Computed values

We ran DFT-HSE06 on a complex of a carbon atom occupying an arsenic lattice site and a vacancy on the gallium sublattice in As1 Ga1 (remark: C_As–v_Ga can rearrange into a lower defect; v_Ga can rearrange into a lower defect) and found that its E$_b$ for $\mathrm{C_{As}}$′ + $\mathrm{V_{Ga}}^{×}$ -> ($\mathrm{C_{As}}$-$\mathrm{V_{Ga}}$)′ (energy cost of separating the pair) is -0.09 eV, its E$_b$ for $\mathrm{C_{As}}$′ + $\mathrm{V_{Ga}}$′ -> ($\mathrm{C_{As}}$-$\mathrm{V_{Ga}}$)′′ (energy cost of separating the pair) is -0.34 eV and its E$_b$ for $\mathrm{C_{As}}$′ + $\mathrm{V_{Ga}}$′′ -> ($\mathrm{C_{As}}$-$\mathrm{V_{Ga}}$)′′′ (energy cost of separating the pair) is -0.51 eV.

We ran DFT-r2SCAN on a neutral vacancy on the hafnium sublattice in ordered Hf$_{0.25}$Zr$_{0.75}$O$_2$ (P1) (Hf-rich conditions) and found that its total magnetic moment change ΔM is 0.0 μ_B.

When the (001) surface of Hf2Ni3Rh3 (Pmmm) (ending in HfNi over NiRh and, on the other side, ending in 2 Rh over HfNi) is calculated with DFT-r2SCAN, the averaged surface energy E$_{surf}$ is 2.63 J m⁻² and the mean tensile surface stress averaged over in-plane directions is 2.7 N/m.

We ran RPA+ on HSE06's orbitals on vacancy-assisted diffusion of substitutional gallium on zirconium sites in monoclinic ZrO$_2$ (net charge -5) (remark: The guest and the vacancy have formal charges of one sign, so they may repel, and be kept together only by the definition; this method missed its lab check) and found that its activation energy for migration along [0 1 0] is 2.58 eV.